First-principles data

crystal  space group  system  functional  remark  formation energy from the elements [eV atom⁻¹]
NbW2Mo3C6  P3m1  -  r²SCAN  -  -0.22
TiSnS4  -  two-dimensional crystal  DFT-LDA  doubtful: it includes the strain energy of another functional's geometry  -0.85